According to DFT-r2SCAN, LaO6PdSb (P312, no. 149) (at 300 kelvin) has an ω at 50% κph accumulation of 71 cm-1 and an ω at 90% κph accumulation of 191 cm-1.
According to r2SCAN+rVV10, AsLaSrTe (R3m, no. 160) (at 600 kelvin) has an ω at 50% κph accumulation of 58 cm-1 and an ω at 90% κph accumulation of 100 cm-1.
At the DFT-r2SCAN level, Y3NiAlS7 (P63) (at 300 K) shows an ω at 50% κph accumulation of 43 cm-1 and an ω at 90% κph accumulation of 99 cm-1.
At the r2SCAN+rVV10 level, GeSb2Se4 (R3m) (at 300 K) shows an ω at 50% κph accumulation of 43 cm-1 and an ω at 90% κph accumulation of 99 cm-1.
According to r2SCAN+U, Fe2O3 (diiron trioxide) (Pna2_1, no. 33) (at 600 kelvin) has an ω at 50% κph accumulation of 62 cm-1 and an ω at 90% κph accumulation of 211 cm-1.
At the DFT-r2SCAN level, Gd3O7Ru (Cmc2_1, no. 36) (at 300 kelvin) shows an ω at 50% κph accumulation of 51 cm-1 and an ω at 90% κph accumulation of 274 cm-1.
According to r2SCAN+rVV10, As2S2Se (P2_1/c, no. 14) (at 300 kelvin) has an ω at 50% κph accumulation of 31 cm-1 and an ω at 90% κph accumulation of 103 cm-1.
According to r2SCAN+rVV10, Cl8EuSr3 (I4/mmm, no. 139) (at 300 kelvin) has an ω at 50% κph accumulation of 49 cm-1 and an ω at 90% κph accumulation of 159 cm-1.
According to r2SCAN+U, Bi3CoO7 (Ama2, no. 40) (at 300 kelvin) has an ω at 50% κph accumulation of 43 cm-1 and an ω at 90% κph accumulation of 181 cm-1.
At the DFT-r2SCAN level, OPrSbZn (P4/nmm, no. 129) (at 300 kelvin) shows an ω at 50% κph accumulation of 52 cm-1 and an ω at 90% κph accumulation of 343 cm-1.
According to DFT-r2SCAN, S3ScY (Pnma, no. 62) (at 300 kelvin) has an ω at 50% κph accumulation of 69 cm-1 and an ω at 90% κph accumulation of 211 cm-1.
According to DFT-r2SCAN, Nd2O4SeSi (Pbcm, no. 57) (at 600 kelvin) has an ω at 50% κph accumulation of 58 cm-1 and an ω at 90% κph accumulation of 334 cm-1.
According to DFT-r2SCAN, Ba3O9Sc2W (P-3m1, no. 164) (at 600 kelvin) has an ω at 50% κph accumulation of 68 cm-1 and an ω at 90% κph accumulation of 316 cm-1.
At the DFT-r2SCAN level, Ge4Hf5 (Pnma, no. 62) (at 600 kelvin) shows an ω at 50% κph accumulation of 45 cm-1 and an ω at 90% κph accumulation of 92 cm-1.
At the DFT-r2SCAN level, IrO6Sr3 (R-3, no. 148) (at 600 kelvin) shows an ω at 50% κph accumulation of 45 cm-1 and an ω at 90% κph accumulation of 110 cm-1.
At the DFT-r2SCAN level, CrEuO6Te (P-31c, no. 163) (at 300 kelvin) shows an ω at 50% κph accumulation of 68 cm-1 and an ω at 90% κph accumulation of 200 cm-1.
At the DFT-r2SCAN level, Zr3AlN (Cmcm) (at 600 K) shows an ω at 50% κph accumulation of 86 cm-1 and an ω at 90% κph accumulation of 172 cm-1.
According to DFT-r2SCAN, YBiO4 (C2/c) (at 600 K) has an ω at 50% κph accumulation of 63 cm-1 and an ω at 90% κph accumulation of 318 cm-1.
According to r2SCAN+rVV10, AgGaGeSe4 (I-4, no. 82) (at 600 kelvin) has an ω at 50% κph accumulation of 25 cm-1 and an ω at 90% κph accumulation of 68 cm-1.
At the DFT-r2SCAN level, SrB2C2 (I4/mcm) (at 600 K) shows an ω at 50% κph accumulation of 316 cm-1 and an ω at 90% κph accumulation of 707 cm-1.
At the r2SCAN+rVV10 level, AsCdPSn (R3m, no. 160) (at 300 kelvin) shows an ω at 50% κph accumulation of 35 cm-1 and an ω at 90% κph accumulation of 79 cm-1.
At the DFT-r2SCAN level, half-Heusler DyNiSb (at 300 kelvin) shows an ω at 50% κph accumulation of 73 cm-1 and an ω at 90% κph accumulation of 144 cm-1.
At the DFT-r2SCAN level, BaF6Ge2 (C2/c, no. 15) (at 300 kelvin) shows an ω at 50% κph accumulation of 29 cm-1 and an ω at 90% κph accumulation of 139 cm-1.
At the r2SCAN+rVV10 level, InSbSe (Cm, no. 8) (at 300 kelvin) shows an ω at 50% κph accumulation of 30 cm-1 and an ω at 90% κph accumulation of 69 cm-1.
According to DFT-r2SCAN, CrGaS3 (C2/c, no. 15) (at 600 kelvin) has an ω at 50% κph accumulation of 47 cm-1 and an ω at 90% κph accumulation of 98 cm-1.
According to r2SCAN+rVV10, DySe2Tl (R-3m, no. 166) (at 600 kelvin) has an ω at 50% κph accumulation of 36 cm-1 and an ω at 90% κph accumulation of 143 cm-1.
According to DFT-r2SCAN, calcite-type ScBO3 (R-3c) (at 600 K) has an ω at 50% κph accumulation of 135 cm-1 and an ω at 90% κph accumulation of 296 cm-1.
According to r2SCAN+U, AlCrSbO6 (P42nm) (at 300 K) has an ω at 50% κph accumulation of 97 cm-1 and an ω at 90% κph accumulation of 264 cm-1.
According to r2SCAN+U+rVV10, VOCl (Pmmn) (at 300 K) has an ω at 50% κph accumulation of 72 cm-1 and an ω at 90% κph accumulation of 310 cm-1.
At the DFT-r2SCAN level, ClO4TmW (P-1, no. 2) (at 300 kelvin) shows an ω at 50% κph accumulation of 41 cm-1 and an ω at 90% κph accumulation of 191 cm-1.
At the DFT-r2SCAN level, CaCuO2 (Cmcm) (at 600 K) shows an ω at 50% κph accumulation of 89 cm-1 and an ω at 90% κph accumulation of 283 cm-1.
According to r2SCAN+rVV10, WSe2 (P-6m2) (at 600 K) has an ω at 50% κph accumulation of 70 cm-1 and an ω at 90% κph accumulation of 108 cm-1.